Q: What does r²SCAN molecular dynamics give for a recoiling Si atom in Si3N4 (β-Si3N4 structure, bonded to 4 N, 182-atom cell at 0 K, kicked about 3° off [0001], 31° from pointing at a bonded neighbour, on a line that passes 0.1 Å from the Si atom 2.9 Å ahead)?
A: The farthest excursion of the struck atom (after a recoil of 11.9 eV) is 1.07 Å, the farthest excursion of the struck atom (after a recoil of 17.2 eV) is 1.54 Å, the farthest excursion of the struck atom (after a recoil of 20.6 eV) is 1.75 Å, the farthest excursion of the struck atom (after a recoil of 24.8 eV) is 1.97 Å, the farthest excursion of the struck atom (after a recoil of 29.7 eV) is 2.12 Å and the farthest excursion of the struck atom (after a recoil of 35.7 eV) is 2.21 Å.

Q: What does r²SCAN molecular dynamics give for a recoiling Al atom in AlAs [F4̄3m, no. 216] (bonded to 4 As, 144-atom cell at 0 K, kicked along [-1 1 0.2], 43° from pointing at a bonded neighbour, on a line that passes 0.6 Å from the Al atom 4.0 Å ahead)?
A: The farthest excursion of the struck atom (after a recoil of 6.91 eV) is 2.65 Å, the farthest excursion of the struck atom (after a recoil of 8.29 eV) is 3.01 Å, the farthest excursion of the struck atom (after a recoil of 9.95 eV) is 3.65 Å, the farthest excursion of the struck atom (after a recoil of 10.9 eV) is 5.12 Å and the farthest excursion of the struck atom (after a recoil of 11.9 eV) is 5.27 Å.